1. C22H12N2O2S (P-1), at 0.5 GPa: r2SCAN+D3(BJ) (remark: doubtful: the cell isn't fully relaxed; without LO-TO splitting) highest Γ-point phonon frequency 3267 cm⁻¹
2. GeGaBiSe (P3m1), on the lattice of GeGaSbSe: r2SCAN+D3(BJ) mean distance to the closest neighbouring atom 2.494 Å, mean distance d_avg of the 3 nearest atoms from the Bi site 2.663 Å
3. Sn2TiS4Se2 (Cm), on the lattice of ZrSn2S4Se2: r2SCAN+D3(BJ) calculated band gap E_g 0.49 eV
4. Sr2CN2H2 (P-3m1): rMGGAC effective mass of electrons 0.97 mₑ
5. CuPdNi2Mn2 (I4mm): PET-OMat-S (machine-learned potential) volume per atom 12.8 Å³/atom
6. beta-trigermanium tetranitride (P63/m), +1.2% shear strain between [1-100] and [11-20]: MS0 (remark: doubtful) harmonic mean of the directional hole effective masses 5.339 mₑ
7. Pt2MnMgN (P4/mmm): PBEsol+DMFT (remark: not the ground state) maximum long-time d-shell magnetic moment in the paramagnetic phase 3.280 Bohr magnetons, largest instantaneous d-shell moment m_inst 3.475 Bohr magnetons
8. In5RhHf (P4/mmm): DFT-PBEsol (remark: without LO-TO splitting) highest Γ-point phonon frequency 200 cm⁻¹
9. ZrHfSc6O2 (Cm): MS0 N(E) within ~0.2 eV of E_F 1.017 states/eV per atom
10. ZnCdMg4S6 (P2/m): DFT-PBEsol (remark: without LO-TO splitting) highest Γ-point phonon frequency 372 cm⁻¹
11. CdHgMg2Se4 (P31m): MS0 harmonic mean of the directional hole effective masses 0.315 mₑ
12. Al5P2As3 (I-4m2): DFT (r2SCAN) volume per atom 21.9 Å³/atom
13. Cu2NiIr (C2/m), +2% biaxial strain in the (100) plane, other dimensions held: HSE12s+SOC N(E) within ~0.2 eV of E_F 0.367 states/eV per atom, mean Fermi speed 5.134 10⁵ m/s
14. AuTlRb2H6 (Fm-3m): TASK N(E) within ~0.2 eV of E_F 0.161 states/eV per atom
15. AlRu4Nb3 (R-3m): WC (remark: doubtful: the average over energy may be far from the value at the Fermi level itself, and can even change the other way) N(E) within ~0.2 eV of E_F 0.912 states/eV per atom
16. K2Na4I5Cl (C2/m), +3.6% shear strain between [010] and [001]: hybrid DFT (HSE06) (remark: doubtful: the differences between the cells may be largely numerical noise or rounding) calculated minimum vertical band gap 4.509 eV
17. Pd5MnCd4 (P4/mmm), spins alternating (001) planes: hybrid DFT (HSE06) (remark: doubtful) E − E_FM (FM-initialized reference) -16.95 meV per Mn atom
18. Au5K7Sb4O16 (P2), on the lattice of K7Ag5Sb4O16: DFT (r2SCAN) (remark: doubtful) harmonic mean of the directional hole effective masses 2.436 mₑ
19. Ti7Hf2C6 (P1): PET-OMAD-S (machine-learned potential) (remark: without LO-TO splitting) highest Γ-point phonon frequency 706 cm⁻¹
20. La3TaS7 (Cmcm), +2% biaxial strain in the (001) plane: hybrid DFT (HSE06) lattice parameter a 13.70 Å, b lattice parameter 8.803 Å, cell parameter along the c axis 9.064 Å, volumetric mass density 4.995 g cm⁻³, mean distance to the closest neighbouring atom 2.612 Å, shortest S–neighbor distance in the first coordination shell 2.414 Å
21. strontium titanium trioxide (SrTiO3) (Amm2), on the lattice of BaTiO3: DFT (r2SCAN) calculated minimum vertical band gap 3.263 eV [observed: unstrained SrTiO3 (cubic perovskite, Pm-3m): smallest direct gap = 3.75 eV (Γ-Γ)]
22. ordered W0.6Mo0.4Ru (P4/mmm): optB86b-vdW N(E) within ~0.2 eV of E_F 1.000 states/eV per atom
23. Ag2LaGeSb (P4/nmm): DFT (LDA) (remark: doubtful: it includes the strain energy of another functional's geometry) formation enthalpy -0.47 eV per atom
24. SnCuNa2Cl6 (R3), at 1 GPa: DFT-PBEsol N(E) within ~0.2 eV of E_F 0.186 states/eV per atom